Calculated properties

Task: estimate the PBEsol result for Al3ZnCa2 [R-3m] (wavelength: 633, thickness: 10).
Answer: color coordinate difference a* − b* -5